Simulation summary

## O-covered Rh(111) surface (atomic O adlayer), supercell area of 1.01 nm²
rev-vdW-DF2 results
φ (coverage 1.0 nm⁻²): 5.55 eV
mean Bader charge per adsorbate at 1.0 per nm²: -0.74 e
φ (coverage 4.0 nm⁻²): 5.92 eV
mean Bader charge per adsorbate at 4.0 per nm²: -0.73 e
φ (coverage 6.0 nm⁻²): 6.18 eV
mean Bader charge per adsorbate at 6.0 per nm²: -0.72 e

## the aqueous equilibrium [Fe(H2O)6]³⁺ + CH3O3S⁻ ⇌ [Fe(CH3O3S)(H2O)5]²⁺ + H2O, ligand, in any protonation state: methanesulfonate
ωB97M-V/SMD//B3LYP-D4 with 12 explicit outer waters results
remark: this method missed its lab check; the method's mean absolute error on like measurements is 1.8 log units
base-10 logarithm of the binding constant K at 25 °C: 2.8
ΔrG° at 25 °C: -15.8 kJ mol⁻¹

## ZrO2, polar orthorhombic phase (Pca21), (101) film, 0% biaxial strain, single domain, axis 1 = long axis, axis 3 ∥ P (fluorite reference)
PBEsol results
remark: not checked against measurements
out-of-plane d33,f of a substrate-clamped film: -4.04 pm/V

## CpRh(CO)2/purge/Si2H6/purge sequence for thermal RhSi ALD on MnP-structured RhSi(011) with Si termination (cell axes b < a < c), doses: 10 Pa for 2 s then 100 Pa for 10 s, with 5 s purges
a mean-field microkinetic model on RPBE//rev-vdW-DF2 (worse than guessing on published processes) results
remark: this model missed its lab check; the model has no sink for the precursor's carbon, so any that stays limits growth; no growth of RhSi, with solid SiC favoured; that may be false, as this functional puts deposition too far uphill
net GPC (Rh, 200 °C): 0.00 atoms/nm²
net GPC (Si, 200 °C): 0.00 atoms/nm²
net GPC (Rh, 300 °C): 0.00 atoms/nm²
net GPC (Si, 300 °C): 0.00 atoms/nm²

## the gas-phase dissociative ionization e⁻ + SnCl4(thf) → SnCl4 + THF⁺ + 2 e⁻, thf: tetrahydrofuran
r2SCAN-D4//ωB97X-D3(BJ) results
remark: not checked against measurements
thermodynamic threshold (T = 0 K): 9.47 eV

## mono-H-terminated Si(100)-(2×1) (one H bonded to each dimer atom), etch step (*Si)Si(OH)3 + H2O(g) → *SiH + Si(OH)4(g) (H2O breaking the last Si-Si back bond; once the site has reacted with 2 H2O), 1.18 nm² supercell
HSE06-D3(BJ)//r2SCAN+rVV10 results
remark: r2SCAN+rVV10 missed its lab check on barriers; a higher saddle may lie on the way
forward activation barrier starting from the adsorbed reactant: 1.39 eV
ΔETS (relative to the separated reactants): 0.96 eV
transition-state energy relative to the adsorbed products: 2.29 eV

## aqueous conversion of [Zn(H2PO4)2(H2O)3] (trigonal bipyramidal, singlet, ligand bound by 2 phosphoryl O, protonated at phosphoryl O ×4) to [Zn(H2PO4)2(H2O)4] (octahedral, singlet, ligand bound by 2 phosphoryl O, protonated at phosphoryl O ×4), balanced by liquid water; ligand, in any protonation state: phosphate
r2SCAN-D4/SMD//B3LYP-D4 with no outer waters results
remark: not checked against measurements
ΔG⦵ at 25 °C: 2.0 kJ mol⁻¹

## AlCl3/fluorinated β-Ga2O3(010) (F_t 2.9 nm⁻², F_br 8.7 nm⁻²), molecularly adsorbed at 0.73 per nm²
r2SCAN+rVV10 results
remark: not checked against measurements; the surface is metastable, as it has a lower form
adsorption energy E_ads, with ½ E(Al2Cl6) as the adsorbate reference: -1.83 eV

## an adatom of Au on free-standing monolayer MoS2 (2H) under 2% biaxial compression
HSE06 results
remark: such sites, shapes and spins missed their lab check
net spin magnetic moment (q = +1): 0.0 μ_B
shortest Au–S bond length, charge state +1: 2.25 Å
elevation of the gold atom above the sheet's outer plane of atoms with charge +1: 2.20 Å
Bader partial charge on the Au atom, cell charge +1: 0.37 e
net spin magnetic moment (q = 0): 1 μ_B
shortest Au–S bond length, charge state 0: 2.39 Å

## gas-phase reaction Sr(iPrCp)2 → Sr(iPrCp) + iPrCp
ωB97M(2)//PBE0-D3(BJ) results
remark: not checked against measurements
bond dissociation enthalpy (BDE) at 298 K: 371.2 kJ mol⁻¹

## amorphous InGaZnO4 of low density (4.75 g/cm³), O atom (bonded to 1 In, 1 Ga and 1 Zn at 1.86 to 2.20 Å), defect-free, quenched sample 8
r2SCAN with semicore states results
remark: such values missed their lab check; a learned potential made the glass
C_Q (e²qQ/h) of ¹⁷O: 4.49 MHz

## charge-compensated La/Al co-doped polar orthorhombic ZrO2 (Pca2_1) with La on 3.12% and Al on 3.12% of cation sites and vacancies on 1.56% of O sites, zero stress, single Zr30LaAlO63 SQS, single domain, axis 1 ∥ long axis, axis 3 ∥ P (fluorite reference)
LDA results
remark: not checked against measurements
elastic constant C11: 362 GPa
elastic constant C22: 341 GPa
elastic constant C33: 326 GPa
elastic constant C23: 107 GPa
elastic constant C13: 108 GPa
elastic constant C12: 144 GPa

## low quartz (SiO2), O_i–Ge_Si center, C1-symmetric defect with net charge 0
HSE06 at r2SCAN's lattice results
O–O bond length at the defect: 1.443 Å

## gas-phase dissociative electron attachment e⁻ + Zr(NH2)2(NMe2)2 → Zr(NH2)(NMe2)2 + NH2⁻
ωB97M-V//ωB97X-D3(BJ) results
remark: not checked against measurements
thermodynamic threshold (T = 0 K): 3.61 eV

## gas-phase reaction Al(C2H5)2(CH3O) → Al(C2H5)(CH3O) + C2H5
r2SCAN+rVV10//PBE0-D3(BJ) results
remark: not checked against measurements
ΔH_rxn at 298 K: 288.0 kJ mol⁻¹

## aqueous [Hf(HO2)(OH)3(H2O)2], distorted pentagonal bipyramidal, singlet, ligand bound by 1 O and 1 OH, protonated at coordinated O; ligand, in any protonation state: peroxide
ωB97M-V/SMD//B3LYP-D4 with no outer waters results
partial charge on Hf from IAO population analysis: 1.69 e
total IAO charge on coordinated HO2: -0.47 e
mean IAO fragment charge per aquo ligand: 0.18 e
average OH ligand charge (IAO): -0.52 e
q_IAO(most positive H): 0.437 e